{"formula": "tetragonal Mn3Ga", "case": "under 4 GPa", "xc": "PET-OMat-S (machine-learned potential)", "volume [Å³ per atom]": 12.1}
{"formula": "RuPd3Ir2Si3", "sg": "Cm, monoclinic", "xc": "TM", "remark": "doubtful: it includes the strain energy of another functional's geometry", "formation energy [eV per atom]": -0.55}
{"formula": "SiSSe", "sg": "Ima2, orthorhombic", "xc": "MGGAC", "hole mass (harmonic mean over directions) [m_e]": 1.654}
{"formula": "Ba2TlNbO6", "sg": "R-3", "case": "-0.8% uniaxial strain along [0001]", "xc": "mBJ", "remark": "doubtful", "hole mass (harmonic mean over directions) [m_e]": 0.771}
{"formula": "CrHgO2", "sg": "R-3m, rhombohedral", "xc": "PBEsol", "formation energy [eV per atom]": -1.44}
{"formula": "TiWNi2Si4", "sg": "P2/m, monoclinic", "xc": "r2SCAN", "lattice constant a [Å]": 4.526, "lattice constant b [Å]": 3.368, "lattice constant c [Å]": 6.908, "density [g/cm³]": 7.277, "mean distance to the nearest neighbour [Å]": 2.392, "β of the conventional cell [°]": 90.38}
{"formula": "BaLa2O4", "sg": "Cmcm, orthorhombic", "case": "+0.75% [100] uniaxial strain", "xc": "r2SCAN", "energy relative to the unstrained cell [meV/atom]": 0.452, "uniaxial stress, positive in tension [GPa]": 1.202}
{"formula": "ScTe2", "sg": "Immm", "case": "+1.5% uniaxial strain along [010]", "xc": "r2SCAN", "longest distance from Sc to its first shell of neighbours [Å]": 3.227, "mean transverse strain [%]": -0.325}
{"formula": "AuO", "sg": "P21/c, monoclinic", "xc": "PBEsol", "volume [Å³ per atom]": 14.5}
{"formula": "ordered Hg0.2Zn0.8S0.6Se0.4", "sg": "Imm2, orthorhombic", "xc": "PBEsol", "bulk modulus [GPa]": 69}
{"formula": "ordered Cd0.5Zn0.5Se0.75Te0.25", "sg": "P3m1, trigonal", "xc": "HSE06", "onset of strong absorption (10 per μm) [eV]": 3.231, "reflectance at 589 nm [%]": 21.76, "refractive index at 589 nm": 2.742, "extinction coefficient at 589 nm": 0.129, "refractive index at 193 nm": 2.126, "extinction coefficient at 193 nm": 1.901}
{"formula": "Fe2Pt3Pd2", "sg": "C2/m, monoclinic", "case": "in the unit cell of Fe2Pt3Ni2", "xc": "PBEsol", "density of states within about 0.2 eV of the Fermi level [states/eV per atom]": 0.982, "spin polarisation near the Fermi level [%]": -12.85, "largest spin moment on one atom [μB]": 2.849}
{"formula": "GaSnBi", "sg": "I4mm, tetragonal", "case": "+0.5% biaxial strain parallel to (100)", "xc": "optB88-vdW", "density of states within about 0.2 eV of the Fermi level [states/eV per atom]": 0.522, "mean Fermi velocity [10⁵ m/s]": 10.63}
{"formula": "W2CoPt", "sg": "Pmmm, orthorhombic", "xc": "MACE-MPA-0 (machine-learned potential)", "formation energy [eV per atom]": -0.08}
{"formula": "B5Al2As3Sb4", "sg": "R3m", "xc": "r2SCAN", "formation energy [eV per atom]": 0.29}
{"formula": "ScGe2BiTe5", "sg": "P3m1, trigonal", "xc": "HSE06", "mean electron effective mass [electron masses]": 0.25}